DFT-HSE06 predicts that TaMnAl2 in P4/mmm (remark: doubtful: it relaxed to a cell whose proportions differ from the given one's by over 8%) has a density of electronic states g(E) within roughly 0.2 eV on either side of the Fermi level of 0.371 states/eV per atom, a spin polarisation of the electronic states near the Fermi level of -37.39 %, an isotropic shear modulus μ (Hill approximation) of 72.58 GPa, a Hill-averaged Young's modulus of 178.2 GPa, an elastic stiffness c11 of 267.1 GPa and an elastic stiffness c12 of 24.84 GPa.

DFT-r2SCAN gives BaSrIr2O6 in P3m1 a density of electronic states g(E) within roughly 0.2 eV on either side of the Fermi level of 0.503 states/eV per atom.

MS0 gives BiTaTe4 in C2/m a density of electronic states g(E) within roughly 0.2 eV on either side of the Fermi level of 0.316 states/eV per atom.

MS-B86bl gives Ga$_4$N$_2$PAs in Cm (+3.38% shear, axes [010] and [100]) a density of electronic states g(E) within roughly 0.2 eV on either side of the Fermi level of 0.093 states/eV per atom.

DFT-PBEsol predicts that Nb$_5$V$_2$ in R$\bar{3}$m has a density of electronic states g(E) within roughly 0.2 eV on either side of the Fermi level of 1.505 states/eV per atom.

r2SCAN+D3(BJ) gives HfSnPtSe6 in P3m1 (on the lattice of HfSnPtS6) a density of electronic states g(E) within roughly 0.2 eV on either side of the Fermi level of 0.076 states/eV per atom.

MS-B86bl predicts that CoPtNi$_2$Cu$_4$ in I4mm has a density of electronic states g(E) within roughly 0.2 eV on either side of the Fermi level of 0.669 states/eV per atom, a spin polarisation of the electronic states near the Fermi level of -34.70 % and a largest on-site spin moment of 1.996 μB.

DFT-HSE06 predicts that MgCrMn$_2$B$_4$ in Pmmm has a density of electronic states g(E) within roughly 0.2 eV on either side of the Fermi level of 0.181 states/eV per atom.